Calculated properties

PBEsol predicts that Al2PtNb (space group P4/mmm, #123) (uniaxial strain ∥ [001]: +1.5%) (remark: without LO-TO splitting) has a highest zone-center phonon of 341 cm⁻¹.
SevenNet-l3i5 (machine-learned potential) gives YAlSi2 (space group P-3m1) (remark: without LO-TO splitting) a highest zone-center phonon of 310 cm⁻¹.
PBEsol gives ordered Sn0.25Si0.75 (space group P-3m1, #164) (under an applied pressure of 6 GPa) (remark: without LO-TO splitting) a highest zone-center phonon of 500 cm⁻¹.
When unstrained BeO (bromellite, P63mc) is measured, the highest zone-centre phonon is 1097 cm⁻¹ (Raman). r²SCAN+D3(BJ) predicts that β-BeO (+4.5% (110) biaxial strain) (remark: without LO-TO splitting) has a highest zone-center phonon of 944 cm⁻¹.